We ran DFT (PBEsol) on tin substituting for gallium (Sn_Ga) in Sc2ZrGa2 in P4/mbm (1/12 substitution) and found that its electronic density of states near the Fermi level (within about 0.4 eV) is 1.088 states/eV per atom.
When a neutral Zr vacancy in HfZrMoRh in F-43m (32-atom cell) is calculated with r²SCAN+SOC, the electronic density of states near the Fermi level (within about 0.4 eV) is 0.873 states/eV per atom.
When Hf3AlN in Cmcm is calculated with MS0, the electronic density of states near the Fermi level (within about 0.4 eV) is 0.493 states/eV per atom.
When cadmium substituting for iridium (Cd_Ir) in IrSn in P-3m1 (1/18 substitution) is calculated with DFT (PBEsol), the electronic density of states near the Fermi level (within about 0.4 eV) is 0.408 states/eV per atom.
We ran DFT (PBEsol) on carbon substituting for nitrogen (C_N) in Zr3GaN2 in P6_3/mmc (1/12 substitution) and found that its electronic density of states near the Fermi level (within about 0.4 eV) is 0.437 states/eV per atom.
We ran DFT-LDA on In8N5As3 in P3m1 and found that its electronic density of states near the Fermi level (within about 0.4 eV) is 0.110 states/eV per atom.
We ran r2SCAN meta-GGA on neutral interstitial silicon (Si_i) in PtAl4Si in R-3m (24-atom supercell) (remark: doubtful) and found that its electronic density of states near the Fermi level (within about 0.4 eV) is 0.240 states/eV per atom.
When neutral antisite palladium on the copper sublattice (Pd_Cu) in Pd2CuIn in I4/mmm (32-atom supercell) is calculated with DFT (PBEsol), the electronic density of states near the Fermi level (within about 0.4 eV) is 0.277 states/eV per atom.
When MnFe2Co2 in P-1 is calculated with DFT (PBEsol), the electronic density of states near the Fermi level (within about 0.4 eV) is 1.117 states/eV per atom, the spin polarization near E_F is 5.46 %, the largest atomic spin magnetic moment is 2.491 μ_B and the mixing enthalpy with respect to C2/m MnFe4 and C2/m MnCo4 is -14.74 meV/atom.
We ran r²SCAN+SOC on Nb substituting for Ta (site 1 of 2) in HfTa2MoC3 in R3m (1 in 8) and found that its electronic density of states near the Fermi level (within about 0.4 eV) is 0.271 states/eV per atom.
We ran r²SCAN+D3(BJ)-ATM on Au3Cu5Sn8 in P3m1 and found that its electronic density of states near the Fermi level (within about 0.4 eV) is 0.326 states/eV per atom.
When BaMg2Ag2Ga2 in R-3m is calculated with MS-PBEl, the electronic density of states near the Fermi level (within about 0.4 eV) is 0.528 states/eV per atom.
When a neutral vacancy on the vanadium sublattice (v_V) in VTaO4 in I-4m2 (30-atom supercell) is calculated with SOGGA, the electronic density of states near the Fermi level (within about 0.4 eV) is 0.258 states/eV per atom, the spin polarization near E_F is 94.92 %, the net spin magnetization integrated over the cell is 5 μ_B and the largest atomic spin magnetic moment is 1.207 μ_B.
When Y4InSe2S in I4/mmm is calculated with r²SCAN+D3(BJ), the electronic density of states near the Fermi level (within about 0.4 eV) is 0.270 states/eV per atom and the mixing enthalpy with respect to I4/mmm Y4InSe3 and I4/mmm Y4InS3 is 2.939 meV/atom.
When Sc2PdGa3 in P6_3/mmc is calculated with r²SCAN+D3(BJ)-ATM, the electronic density of states near the Fermi level (within about 0.4 eV) is 0.723 states/eV per atom.
When Ca4Sn2N in I41/amd is calculated with r2SCAN meta-GGA, the electronic density of states near the Fermi level (within about 0.4 eV) is 0.449 states/eV per atom.
When Sn substituting for V (site 2 of 3) in V5Mn6Ga in C2/m (1 in 10) is calculated with r2SCAN meta-GGA (remark: doubtful), the electronic density of states near the Fermi level (within about 0.4 eV) is 0.449 states/eV per atom, the spin polarization near E_F is 15.25 %, the net spin magnetization integrated over the cell is 15.05 μ_B and the largest atomic spin magnetic moment is 3.283 μ_B.
When a neutral In vacancy in MgRh2In in P4/mmm (32-atom cell) is calculated with r2SCAN meta-GGA, the electronic density of states near the Fermi level (within about 0.4 eV) is 0.482 states/eV per atom.
We ran DFT (PBEsol) on a neutral vacancy on the titanium sublattice (V_Ti) in Ti2CSb in R-3m (28-atom supercell) and found that its electronic density of states near the Fermi level (within about 0.4 eV) is 0.686 states/eV per atom.
When SrScSb in I4/mmm is calculated with HISS, the electronic density of states near the Fermi level (within about 0.4 eV) is 0.705 states/eV per atom.
When Nb3S4 in P6_3/m is calculated with r2SCAN meta-GGA, the electronic density of states near the Fermi level (within about 0.4 eV) is 0.418 states/eV per atom.
We ran DFT-LDA on Ag substituting for Mn in MnCo2Sn in Fm-3m (25% Ag) and found that its electronic density of states near the Fermi level (within about 0.4 eV) is 0.765 states/eV per atom, its spin polarization near E_F is 4.60 %, its net spin magnetization integrated over the cell is 15.29 μ_B and its largest atomic spin magnetic moment is 2.981 μ_B.
When CoIn6 in P4/mmm is calculated with r²SCAN+rVV10, the electronic density of states near the Fermi level (within about 0.4 eV) is 0.572 states/eV per atom.
We ran r2SCAN meta-GGA on oxygen substituting for carbon (O_C) in Zr3AlC2 MAX phase in P6_3/mmc (6.25% O doping) and found that its electronic density of states near the Fermi level (within about 0.4 eV) is 0.274 states/eV per atom.